[DFT (PBEsol)] CsLiGeF6 [P312] (remark: without LO-TO splitting): top zone-centre optical mode = 583 cm⁻¹
[SevenNet-0 (machine-learned potential)] LaPtAs [I4_1md], +1.5% equibiaxial strain in (110) (remark: without LO-TO splitting): top zone-centre optical mode = 172 cm⁻¹
[SevenNet-l3i5 (machine-learned potential)] SnMg3SeTe3 [Pmm2] (remark: without LO-TO splitting): top zone-centre optical mode = 231 cm⁻¹
[PET-OMat-S (machine-learned potential)] VGeO4 [I-4] (remark: without LO-TO splitting): top zone-centre optical mode = 871 cm⁻¹